First-principles data

Task: estimate the vdW-DF result for Mn4Fe3Pd (Fmmm).
Answer: total magnetic moment per atom 1.58 μB/atom

Q: What does SCAN+rVV10 give for BaDyO6I (P312)?
A: The total magnetic moment per atom is 0.56 μB/atom.

Task: estimate the PBEsol result for AcCuTeO6 (P312).
Answer: total magnetic moment per atom 0.22 μB/atom

Task: estimate the r²SCAN result for Ga2 Mg1 Mn1 Ru4 (P4/mmm) (P4/mmm order with 33% unlike pairs).
Answer: total magnetic moment per atom 0.16 μB/atom

Q: What does TASK give for NbMnGaC (P-6m2) (on the lattice of VMnGaC)?
A: The total magnetic moment per atom is 0.56 μB/atom.

Q: What does PBEsol give for Co5 Fe6 Ni1 (Immm)?
A: The total magnetic moment per atom is 2.13 μB/atom.

Q: What does r²SCAN give for Al2 Fe3 (Fdd2) (-2.4% biaxial strain in the (010) plane, other dimensions held)?
A: The total magnetic moment per atom is 1.35 μB/atom.

Task: estimate the mBEEF result for alpha-Sr2VO4 (I4/mmm) (+0.75% biaxial strain in the (001) plane).
Answer: total magnetic moment per atom 0.14 μB/atom